r²SCAN predicts that the (210) surface plane of double perovskite Ba2ScSbO6 has a surface energy of 1.4 J/m².